{"compound": "NiS6F2", "space_group": "C2/m", "system": "sheet, 1 layer", "method": "HSE06", "remark": "not the ground state", "VBM depth below vacuum [eV]": 6.3}
{"compound": "In5GaP6 (indium gallium phosphide)", "space_group": "No. 5", "method": "r²SCAN", "theoretical band gap Eg [eV]": 1.2}
{"compound": "Hf4TiZn5", "space_group": "P4/mmm", "system": "(101) surface, 6.3 Å film", "method": "PBEsol", "WF [eV]": 4.2}
{"compound": "Ba2Ga7Sn intermetallic", "space_group": "No. 115", "system": "neutral interstitial Ga (Ga(i)), 30-site supercell", "method": "r²SCAN+SOC", "density of states within about 0.4 eV of the Fermi energy [states/eV per atom]": 0.268}
{"compound": "Zn6Cd2SeTe7", "space_group": "No. 25", "method": "r²SCAN", "ρ_calc [g/cm3]": 5.604, "average distance from each atom to its closest neighbor [Å]": 2.638, "unit cell dimension a [Å]": 4.364, "b [Å]": 8.748, "cell parameter along the c axis [Å]": 12.34, "mean separation ⟨d⟩ between zinc and its 4 closest neighbors [Å]": 2.646}
{"compound": "MoSi7C8", "space_group": "No. 119", "system": "Bi replacing Si (Bi(Si)) (site 2 of 2), on 1 of 14 sublattice sites", "method": "r²SCAN+D3(BJ)-ATM", "energy of substitution [eV]": 5.6}
{"compound": "Zr2ZnGa3 intermetallic", "space_group": "No. 166", "system": "Hf replacing Zr (Hf(Zr)), on 1 of 8 sublattice sites", "method": "r²SCAN", "density of states within about 0.4 eV of the Fermi energy [states/eV per atom]": 0.430}
{"compound": "Ni7Sn8 intermetallic", "space_group": "No. 10", "system": "neutral Sn vacancy (V(Sn)) (next to 5 Ni and 1 Sn), Ni-rich limit, 30-atom supercell", "method": "r²SCAN+rVV10", "defect formation energy [eV]": 1.7}
{"compound": "AuPd2InSn2 intermetallic", "space_group": "No. 164", "system": "(11-20) surface plane, film thickness 9.1 Å", "method": "r²SCAN", "average distance from each atom to its closest neighbor [Å]": 2.751, "vertical distance between the film's topmost and bottommost nuclei [Å]": 7.418, "closest atom–atom distance [Å]": 2.652}
{"compound": "HgGaSbTe", "space_group": "No. 160", "system": "(11-20) surface plane, film thickness 6.6 Å", "method": "LDA", "VBM depth below vacuum [eV]": 5.1}
{"compound": "Ca5Ag", "space_group": "C2/m", "system": "neutral Ag interstitial, 36-atom cell", "method": "r²SCAN", "density of states within about 0.4 eV of the Fermi energy [states/eV per atom]": 0.962}
{"compound": "Rb2PdSSe", "space_group": "Imm2", "system": "(100) surface, 7.4 Å film", "method": "r²SCAN", "E_vac − E_CBM [eV]": 2.2}
{"compound": "MnAl5 intermetallic", "space_group": "No. 182", "method": "OFR2", "theoretical band gap Eg [eV]": 0.0}
{"compound": "Ta5V4Mo intermetallic", "space_group": "No. 8", "method": "r²SCAN+SOC", "density of states within about 0.4 eV of the Fermi energy [states/eV per atom]": 1.327}
{"compound": "CaPbTeS", "space_group": "P4/mmm", "method": "MACE-MPA-0 (machine-learned potential)", "V/N [Å3/atom]": 30}
{"compound": "Ni3ZnC", "space_group": "Pm-3m", "system": "Ge substituting for C, 1 in 8", "method": "vdW-DF3-opt2", "density of states within about 0.4 eV of the Fermi energy [states/eV per atom]": 0.505}